compound  symmetry  case  method  calculated band gap [eV]  experimental value
Cd1 Ga4 Mg1 O8  F-43m  biaxial ε∥ = -1%, (001) plane  HSE06@PBE  3.65  -
O2 Si1  C2  -3% strain along the [010] axis, no transverse cell relaxation  PBEsol  5.85  unstrained O2 Si1 (phase not stated): band gap = 9.0 eV (300 K)